Calculated properties

F6GeNi [R-3] by r2SCAN+U -> formation energy per atom -2.6 eV/atom
Li2BaMg2Ge2 [R-3m] by rev-vdW-DF2 -> formation energy per atom -0.5 eV/atom
half-Heusler MnNiSb by r2SCAN -> formation energy per atom -0.4 eV/atom
Ta4Ti [R-3m] by r2SCAN -> formation energy per atom 0.0 eV/atom